DFT results

crystal; space group; system; method; result
Ca2Y2AgAuTe6; Amm2; +1% biaxial strain in the (001) plane; HSEsol; computed band gap 1.33 eV
SrN3Cl; P21/m; -; r²SCAN; mean electron effective mass 1.11 electron masses